{"compound": "Cu substituting for Co at the coincidence interface of Si-terminated CoSi2(111) with N-terminated wurtzite AlN(000-1)", "system": "area per solute 1.10 nm², supercell with 9:13 surface cells, rotation angle 13.9°, in-plane strains in AlN of 0.7% and 0.7%", "method": "r²SCAN", "remark": "this method missed its lab check; an idealized interface, with no sites tried inside the AlN; the conductor would break within itself first", "change in ideal work of separation per segregant atom, Rice-Wang thermodynamic model, segregant on the CoSi2 fracture surface (negative if embrittling) [eV]": 0.05, "shift in the work of separation per unit interface area due to segregation, for cleavage leaving the solute on CoSi2 [J/m2]": 0.01}
{"compound": "diffusion of the pair of substitutional P and a vacancy on Ru sites along the Σ7 (321)[-111] symmetric tilt grain boundary in CsCl-type RuAl", "method": "r²SCAN", "remark": "not checked against measurements; the defect's lowest form includes an antisite, and might come apart; a path might leave an antisite behind", "migration energy along [-111] [eV]": 2.99, "migration energy along [1-45] [eV]": 2.99, "migration barrier along the easiest direction, referenced to bulk [eV]": 0.53, "migration barrier in the easiest direction minus the bulk's, plus the segregation energy [eV]": -2.24}